Simulation summary

We ran PBEsol+DMFT on tetragonal Y8Ni4AlGa3 (space group I4/mmm, #139) and found that its maximum PM-phase persistent d-shell moment is 0.111 μ_B, its maximum short-time (τ = 0) d-shell moment is 1.030 μ_B and its m*/m_band is 1.150.
When hexagonal Mn3Sn (space group P63/mmc, #194) is calculated with PBEsol+DMFT, the maximum PM-phase persistent d-shell moment is 2.028 μ_B and the maximum short-time (τ = 0) d-shell moment is 2.694 μ_B.
When Ir_Co^0 (next to 4 Fe and 8 Ir) in tetragonal FeIr4Co3 (space group I4/mmm, #139) (32-atom supercell) is calculated with PBEsol+DMFT, the maximum PM-phase persistent d-shell moment is 1.648 μ_B and the maximum short-time (τ = 0) d-shell moment is 2.326 μ_B.
When Ir substituting for Al in CuAl2O4 (space group Fd-3m) (25% Ir) is calculated with PBEsol+DMFT, the maximum PM-phase persistent d-shell moment is 0.960 μ_B and the maximum short-time (τ = 0) d-shell moment is 0.986 μ_B.
When Mn_Ni (site 1 of 2) in α-NiMoO4 (1 of 4 replaced) is calculated with PBEsol+DMFT, the maximum PM-phase persistent d-shell moment is 4.721 μ_B and the maximum short-time (τ = 0) d-shell moment is 4.750 μ_B.
We ran PBEsol+DMFT on cubic Mo3Ir (space group Pm-3n, #223) and found that its maximum PM-phase persistent d-shell moment is 0.113 μ_B and its maximum short-time (τ = 0) d-shell moment is 1.768 μ_B.
When the (110) surface of TiIrPdCu (space group F-43m) (4.3 Å film) is calculated with PBEsol+DMFT, the maximum PM-phase persistent d-shell moment is 0.121 μ_B, the maximum short-time (τ = 0) d-shell moment is 1.548 μ_B and the m*/m_band is 1.078.
When Heusler MnFe2Al is calculated with PBEsol+DMFT (remark: not the ground state), the maximum PM-phase persistent d-shell moment is 2.331 μ_B and the maximum short-time (τ = 0) d-shell moment is 2.791 μ_B.
We ran PBEsol+DMFT on Co3NiSiGe (space group Pmn21) and found that its maximum PM-phase persistent d-shell moment is 0.349 μ_B, its maximum short-time (τ = 0) d-shell moment is 1.421 μ_B and its m*/m_band is 1.605.
We ran PBEsol+DMFT on a (0001) film of Pt3Zn2 (about 11 Å thick ({111} on the underlying cubic axes), with Ni for the outermost Pt) and found that its maximum PM-phase persistent d-shell moment is 0.207 μ_B, its maximum short-time (τ = 0) d-shell moment is 0.965 μ_B and its m*/m_band is 1.786.
When Vac_O^0 (6-fold site) in tetragonal Sr2RuZnO6 (space group I4/m, #87) (40-atom supercell) is calculated with PBEsol+DMFT, the maximum PM-phase persistent d-shell moment is 2.246 μ_B and the maximum short-time (τ = 0) d-shell moment is 2.589 μ_B.
When a 2D sheet of rhombohedral TiF (space group R-3m, #166) (N = 2 layers) is calculated with PBEsol+DMFT, the maximum PM-phase persistent d-shell moment is 0.089 μ_B, the maximum short-time (τ = 0) d-shell moment is 1.553 μ_B and the m*/m_band is 1.248.
We ran PBEsol+DMFT on the (10-10) face of rhombohedral MnPdS2 (space group R-3m, #166) (film 5.4 angstroms in thickness) and found that its maximum PM-phase persistent d-shell moment is 2.848 μ_B and its maximum short-time (τ = 0) d-shell moment is 3.187 μ_B.
When a neutral Ni-on-S antisite in MnNiSTe (space group R3m) (28-atom cell) is calculated with PBEsol+DMFT, the maximum PM-phase persistent d-shell moment is 4.029 μ_B and the maximum short-time (τ = 0) d-shell moment is 4.122 μ_B.
When the (110) face of cubic ScIrCoSn (space group F-43m, #216) (film 4.4 angstroms in thickness) is calculated with PBEsol+DMFT, the maximum PM-phase persistent d-shell moment is 0.454 μ_B, the maximum short-time (τ = 0) d-shell moment is 1.469 μ_B and the m*/m_band is 1.553.
When the (101) surface of VCo4Al5 (space group P4/mmm) (5.5 Å film) is calculated with PBEsol+DMFT, the maximum PM-phase persistent d-shell moment is 0.931 μ_B, the maximum short-time (τ = 0) d-shell moment is 2.019 μ_B and the m*/m_band is 2.421.
When monoclinic NiVO4 (space group C2/c, #15) is calculated with PBEsol+DMFT, the maximum PM-phase persistent d-shell moment is 0.934 μ_B and the maximum short-time (τ = 0) d-shell moment is 1.455 μ_B.
When As substituting for S (site 6 of 8) in Ta2WVS8 (space group P3m1) (1 in 24) is calculated with PBEsol+DMFT, the maximum PM-phase persistent d-shell moment is 0.552 μ_B and the maximum short-time (τ = 0) d-shell moment is 1.830 μ_B.
When the (110) face of cubic TiMnIrGe (space group F-43m, #216) (film 4.2 angstroms in thickness) is calculated with PBEsol+DMFT, the maximum PM-phase persistent d-shell moment is 2.470 μ_B and the maximum short-time (τ = 0) d-shell moment is 2.951 μ_B.
When TiVWMn (space group F-43m) is calculated with PBEsol+DMFT, the maximum PM-phase persistent d-shell moment is 0.389 μ_B, the maximum short-time (τ = 0) d-shell moment is 1.963 μ_B and the m*/m_band is 1.313.
We ran PBEsol+DMFT on monoclinic H3CuZnO3Cl (space group P21/m, #11) and found that its maximum PM-phase persistent d-shell moment is 0.867 μ_B and its maximum short-time (τ = 0) d-shell moment is 0.942 μ_B.
We ran PBEsol+DMFT on tetragonal Co2CuAl2 (space group I4/mmm, #139) and found that its maximum PM-phase persistent d-shell moment is 0.560 μ_B and its maximum short-time (τ = 0) d-shell moment is 1.462 μ_B.
When a (001) film of Ta4Mo (about 8 Å thick ({100} on the underlying cubic axes)) is calculated with PBEsol+DMFT, the maximum PM-phase persistent d-shell moment is 0.000 μ_B, the maximum short-time (τ = 0) d-shell moment is 1.736 μ_B and the m*/m_band is 1.012.
We ran PBEsol+DMFT on Vac_Ru^0 (site 1 of 2) in monoclinic Sr2Ru3O8 (space group C2/m, #12) (26-atom supercell) and found that its maximum PM-phase persistent d-shell moment is 2.454 μ_B and its maximum short-time (τ = 0) d-shell moment is 2.744 μ_B.
We ran PBEsol+DMFT on rhombohedral Co3NiAl3 (space group R3m, #160) and found that its maximum PM-phase persistent d-shell moment is 0.689 μ_B, its maximum short-time (τ = 0) d-shell moment is 1.536 μ_B and its m*/m_band is 1.982.
When Fe5GaP (space group P4/mmm) is calculated with PBEsol+DMFT, the maximum PM-phase persistent d-shell moment is 2.042 μ_B and the maximum short-time (τ = 0) d-shell moment is 2.434 μ_B.
When TiCo (space group Pnma) is calculated with PBEsol+DMFT, the maximum PM-phase persistent d-shell moment is 0.104 μ_B, the maximum short-time (τ = 0) d-shell moment is 1.626 μ_B and the m*/m_band is 1.237.
We ran PBEsol+DMFT on Pt_Rh (site 2 of 3) in tetragonal Mg4FeRh5 (space group P4/mmm, #123) (20% Pt-doped) and found that its maximum PM-phase persistent d-shell moment is 2.821 μ_B and its maximum short-time (τ = 0) d-shell moment is 2.965 μ_B.
We ran PBEsol+DMFT on CuBSe2 (space group C2/m) and found that its maximum PM-phase persistent d-shell moment is 0.017 μ_B and its maximum short-time (τ = 0) d-shell moment is 0.435 μ_B.
We ran PBEsol+DMFT on Bi_Nb in D022 NbAl3 (space group I4/mmm, #139) (1 of 9 replaced) and found that its maximum PM-phase persistent d-shell moment is 0.081 μ_B and its maximum short-time (τ = 0) d-shell moment is 1.726 μ_B.
When Mn substituting for Al in B2 CoAl (space group Pm-3m) (6.25% Mn) is calculated with PBEsol+DMFT, the maximum PM-phase persistent d-shell moment is 3.341 μ_B and the maximum short-time (τ = 0) d-shell moment is 3.536 μ_B.
We ran PBEsol+DMFT on hexagonal HfMnPd6 (space group P63/mmc, #194) and found that its maximum PM-phase persistent d-shell moment is 4.025 μ_B and its maximum short-time (τ = 0) d-shell moment is 4.114 μ_B.